Benchmark for defect chalcopyrite CdIn2Se4 (I-4)

Direct gap. Calculations give 1.88 eV with HSE06+D3, 1.45 eV with r²SCAN, 1.67 eV with HSE06@PBE, 2.30 eV with PBE0, 1.90 eV with GLLB-SC, 0.85 eV with PBEsol+D3(BJ), 2.31 eV with PBE0@PBE, 0.74 eV with LDA, 0.89 eV with WC, 1.02 eV with AM05, 0.95 eV with GGA-PBE, 0.85 eV with GGA-PBEsol, 1.85 eV with HSE06 and 1.40 eV with r2SCAN+rVV10. Experiment gives 1.49 eV (smallest direct gap, β, absorption edge).

Density. Calculations give 5.138 g/cm³ with GGA-PBE, 5.533 g/cm³ with GGA-PBEsol, 5.309 g/cm³ with r²SCAN, 5.46 g/cm³ with r2SCAN+rVV10 and 5.67 g/cm³ with HSE06+D3. Measurements give 5.54 g/cm³ (β).

Band gap. Calculations give 1.71 eV with HSE06 with spin-orbit coupling, 2.10 eV with DD-RSH-CAM with spin-orbit coupling, 2.12 eV with GW (G0W0@r2SCAN), 1.45 eV with r²SCAN, 1.88 eV with HSE06+D3, 0.74 eV with LDA, 0.85 eV with PBEsol+D3(BJ), 0.95 eV with GGA-PBE, 0.94 eV with PBE+D3, 2.31 eV with PBE0@PBE, 2.30 eV with PBE0, 1.85 eV with HSE06, 0.95 eV with PBEsol+D3 and 0.88 eV with PBE+D3(BJ). Measurements give 1.3 eV (β, indirect, absorption edge).

Lattice constant a. Calculations give 5.848 Å with GGA-PBEsol, 5.942 Å with r²SCAN and 6.004 Å with GGA-PBE. Measurements give 5.81 Å (β).

Lattice constant c. Calculations give 11.79 Å with GGA-PBE, 11.55 Å with GGA-PBEsol and 11.66 Å with r²SCAN. Experiment gives 11.62 Å (β).